DFT results

ScAg3Hg2 (P4/mmm) by r²SCAN -> theoretical energy gap 0.0 eV